{"compound": "C5H9ClN6O2", "space_group": "P2_1, monoclinic", "method": "r2SCAN+rVV10 shifted to the HSE06 gap", "n (λ = 589 nm, E at 56° to c)": 1.61, "refractive index nb at 589 nm": 1.81, "n (λ = 589 nm, E at 32° to a)": 2.14}